Computed values

Within r2SCAN+rVV10, a surface O atom (bonded to Si, and to W of the adsorbate; 0.4 Å below the adsorbate-free surface's top heavy atom) beside the adsorbed product of the step O-W(NtBu)2(NMe2)* + O3 → O-W(NtBu)2(NMeCH2-OOOH)* (earlier: W(NtBu)2(NMe2)2 binds at O-H and loses NMe2 as HNMe2) on α-cristobalite SiO2(101) slab with single (Q3) silanols at a coverage of 4.9 nm⁻² (coverage 0.61 per nm²) (remark: the product may have lower forms) is found to have a length of the O–Si bond of 1.61 Å and a d(O–W_ads) of 1.90 Å.
An O atom (bonded to 2 Si of the surface) of reacted N2O (split into N2 (with no bond to the surface) and O (on Si)) on fully H-covered Si(110) (one terminal H per top Si) (coverage 0.80 per nm²) was studied in r2SCAN+rVV10 (remark: other products may be lower), where its r(O_ads–Si_surf) equals 1.64 Å and its height above the topmost non-hydrogen atom of the adsorbate-free surface equals 0.8 Å.